Simulation summary

compound & symmetry & system & method & remark & result \\
\hline
YAgCuIn & F$\bar{4}$3m & neutral Cu$_{\mathrm{Y}}$, 32-atom host supercell & r²SCAN & - & density of states N(E) averaged over approximately E$_F$ ± 0.4 eV 0.377 states/eV per atom \\
Y2VIr2Rh & C2/m & - & LAK & - & density of states N(E) averaged over approximately E$_F$ ± 0.4 eV 0.548 states/eV per atom \\
Fe$_4$PtPd$_3$ & Cmmm & neutral Pd$_{\mathrm{Fe}}$, 32-atom host supercell & r²SCAN+rVV10 & - & density of states N(E) averaged over approximately E$_F$ ± 0.4 eV 0.629 states/eV per atom; spin polarisation in the vicinity of the Fermi level -59.52 %; net spin magnetic moment per cell 53.77 μB; maximum local spin moment 3.354 μB \\
Ag7HgAl4 & P1 & close pair & rev-vdW-DF2 & - & density of states N(E) averaged over approximately E$_F$ ± 0.4 eV 0.264 states/eV per atom \\
Zr$_3$ZnIn$_2$ & P4/mmm & neutral O$_{\mathrm{i}}$, 24-atom host supercell & r²SCAN & - & density of states N(E) averaged over approximately E$_F$ ± 0.4 eV 0.607 states/eV per atom \\
Ca$_2$PtAuN & P4/mmm & C$_{\mathrm{N}}$, site fraction 1/8 & r²SCAN+SOC & - & density of states N(E) averaged over approximately E$_F$ ± 0.4 eV 0.381 states/eV per atom \\
SrIrBN & P4/nmm & O substituting for N, 1 in 8 & mBEEF & - & density of states N(E) averaged over approximately E$_F$ ± 0.4 eV 0.344 states/eV per atom \\
Pd$_4$Al & P2$_1$3 & Ni$_{\mathrm{Pd}}$ (site 1 of 2), x_Ni = 3.12% & HSE12 & - & density of states N(E) averaged over approximately E$_F$ ± 0.4 eV 0.280 states/eV per atom \\
ZrRu2Si2 & I4/mmm & - & optB88-vdW & - & density of states N(E) averaged over approximately E$_F$ ± 0.4 eV 0.445 states/eV per atom \\
Ta2NbRu & Fm-3m & neutral Ru vacancy, 32-atom cell & LDA & - & density of states N(E) averaged over approximately E$_F$ ± 0.4 eV 0.785 states/eV per atom \\
Hf$_3$RhCo$_2$Al$_3$ & P31m & neutral Al$_{\mathrm{Co}}$, 27-atom host supercell & PBEsol & - & density of states N(E) averaged over approximately E$_F$ ± 0.4 eV 0.570 states/eV per atom \\
Ta2W3Mo3 & Pmm2 & - & WC & - & density of states N(E) averaged over approximately E$_F$ ± 0.4 eV 0.474 states/eV per atom \\
Ta$_2$PdAl$_3$ & P6$_3$/mmc & - & HSEsol & - & density of states N(E) averaged over approximately E$_F$ ± 0.4 eV 0.290 states/eV per atom \\
Zr$_3$Ag$_3$S$_8$ & R$\bar{3}$m & Hf$_{\mathrm{Zr}}$, site fraction 1/6 & PBEsol & - & density of states N(E) averaged over approximately E$_F$ ± 0.4 eV 0.277 states/eV per atom \\
SrPd$_4$Si$_2$ & P4$_2$/mnm & - & vdW-DF3-opt1 & - & density of states N(E) averaged over approximately E$_F$ ± 0.4 eV 0.463 states/eV per atom \\
Ta$_4$FeP & P4/mcc & W$_{\mathrm{Ta}}$, site fraction 1/16 & LDA & - & density of states N(E) averaged over approximately E$_F$ ± 0.4 eV 0.840 states/eV per atom \\
ScHfPt$_4$Si$_2$ & Amm2 & Ge$_{\mathrm{Si}}$ (next to 3 Hf and 6 Pt), x_Ge = 12.5% & r²SCAN+SOC & - & density of states N(E) averaged over approximately E$_F$ ± 0.4 eV 0.301 states/eV per atom \\
Ir4CuGa3 & I4/mmm & neutral Ga-on-Cu antisite, 32-atom cell & PBEsol & - & density of states N(E) averaged over approximately E$_F$ ± 0.4 eV 0.285 states/eV per atom \\
RhPtPdSn & Pmmm & neutral Pt vacancy, 32-atom cell & r²SCAN & - & density of states N(E) averaged over approximately E$_F$ ± 0.4 eV 0.748 states/eV per atom \\
IrCoPt & I4mm & Ni$_{\mathrm{Ir}}$, site fraction 1/18 & r²SCAN & - & density of states N(E) averaged over approximately E$_F$ ± 0.4 eV 1.001 states/eV per atom; spin polarisation in the vicinity of the Fermi level -1.97 %; maximum local spin moment 2.121 μB \\
SrMg6Ge2 & P4/mmm & - & r²SCAN+SOC & - & density of states N(E) averaged over approximately E$_F$ ± 0.4 eV 0.305 states/eV per atom \\
TiV$_2$Sn & P4$_2$/mmc & - & PBEsol & - & density of states N(E) averaged over approximately E$_F$ ± 0.4 eV 1.374 states/eV per atom \\
Y8Nb4Ir16GaSi11 & Imm2 & - & PBEsol & - & density of states N(E) averaged over approximately E$_F$ ± 0.4 eV 0.561 states/eV per atom \\
Ta$_4$Co$_7$Ag & R$\bar{3}$m & - & r²SCAN+rVV10 & - & density of states N(E) averaged over approximately E$_F$ ± 0.4 eV 1.060 states/eV per atom; spin polarisation in the vicinity of the Fermi level -1.91 %; maximum local spin moment 1.643 μB \\
LuNiPb & P-62m & - & PBEsol & - & density of states N(E) averaged over approximately E$_F$ ± 0.4 eV 0.417 states/eV per atom \\
C15 YbFe$_2$ & - & neutral V$_{\mathrm{Yb}}$, 24-atom host supercell & MGGAC & doubtful & density of states N(E) averaged over approximately E$_F$ ± 0.4 eV 0.943 states/eV per atom \\
Hf$_3$SnSe$_6$Te$_2$ & - & 2D sheet & PBEsol & - & density of states N(E) averaged over approximately E$_F$ ± 0.4 eV 0.205 states/eV per atom \\
LaPt$_4$Zn$_6$ & P$\bar{6}$m2 & Ag$_{\mathrm{Zn}}$ (11-fold site), site fraction 1/18 & PBEsol & - & density of states N(E) averaged over approximately E$_F$ ± 0.4 eV 0.370 states/eV per atom \\
alpha-yttrium dicarbide & - & Na$_{\mathrm{Y}}$, site fraction 1/8 & BEEF-vdW & - & density of states N(E) averaged over approximately E$_F$ ± 0.4 eV 0.243 states/eV per atom \\
Nb$_3$MoS$_7$Se & R3m & - & HLE17 & - & density of states N(E) averaged over approximately E$_F$ ± 0.4 eV 0.583 states/eV per atom \\
ordered Hf$_{0.5}$Ti$_{0.5}$Te$_2$ & Imma & Nb$_{\mathrm{Hf}}$, site fraction 1/4 & PBEsol & - & density of states N(E) averaged over approximately E$_F$ ± 0.4 eV 0.500 states/eV per atom \\
Ta$_5$Si$_3$ (pentatantalum trisilicide) & Fmmm & Pb$_{\mathrm{Ta}}$ (11-fold site), site fraction 1/20 & HSE06 & - & density of states N(E) averaged over approximately E$_F$ ± 0.4 eV 0.313 states/eV per atom \\